DFT results

* TiCrN2 in P-3m1, +0.5% biaxial strain in the (0001) plane: DFT (PBEsol) strain normal to the (0001) plane -0.359 %